Computed values

We ran r2SCAN+SOC on BaAu2GeTe4 [I222] (remark: doubtful: the gap is so narrow that the bands may be inverted) and found that its reciprocal of the direction-averaged inverse hole effective mass is 0.583 m_e.

When the (0001) surface of cesium hexachlorocerate(IV) [P-3m1] (6.0 Å thick film) is calculated with LDA, the computed band gap E_g is 2.07 eV.

We ran HSEsol on the Pd_{Nb}^{0} defect in Nb2Pd9Bi [P4/mmm] (24-atom supercell) and found that its density of states within about 0.4 eV of the Fermi energy is 0.350 states/eV per atom.

When the (100) surface of Sc5Fe [C2/m] (5.1 Å film) is calculated with HSE06, the density of states within about 0.2 eV of the Fermi energy is 0.970 states/eV per atom.

We ran sX-LDA on the (001) surface of AgAs2 [P2_1/c] (11.6 Å thick film) and found that its computed band gap E_g is 0.24 eV.

When a neutral Mg vacancy in K2Mg2Si2O7 [P-31m] (39-atom cell) is calculated with r2SCAN, the average displacement of first-nearest-neighbor atoms away from the defect site is 0.116 Å and the largest host-atom relaxation distance is 0.263 Å.

We ran r2SCAN on SrAgCrSe3 [P2_1/m] and found that its length of lattice vector a is 7.667 Å, its cell parameter along the b axis is 3.991 Å and its length of lattice vector c is 9.313 Å.

When Cu2AlS3 [Cm] is calculated with BEEF-vdW, the computed band gap E_g is 0.00 eV.

When the Sb_{Ti} defect in corundum-type titanium sesquioxide [R-3c] (1/16 substitution) is calculated with MVS, the density of states within about 0.4 eV of the Fermi energy is 0.497 states/eV per atom.

When the (100) surface of Ba2Mg6In [C2/m] (5.3 Å thick film) is calculated with PBEsol, the WF is 2.84 eV.

We ran HSE06 on the (100) surface of NaAg2AsO4 [I-42m] (9.9 Å thick film) and found that its CBM depth below vacuum is 4.50 eV.

We ran r2SCAN on V substituting for Hf in HfAg3S4 [P-43m] (1 in 4) and found that its substitution energy is 0.81 eV.

When the (11-20) surface of CeGa2 [P6/mmm] (6.3 Å thick film) is calculated with PBEsol, the magnetization M is 0.33 μB per atom.

We ran SG4 on V3FeN [Cmcm] and found that its V/N is 10.8 Å3/atom.

When a 2D slab of HfVS2Se2 is calculated with HSE06, the density of states within about 0.4 eV of the Fermi energy is 0.091 states/eV per atom, the spin polarization around the Fermi energy is 36.77 % and the largest on-site spin moment is 1.291 μ_B.

We ran MS1 on the Ga_{i}^{0} defect in MgAu8Ga2 [P-1] (33-atom supercell) and found that its density of states within about 0.4 eV of the Fermi energy is 0.274 states/eV per atom.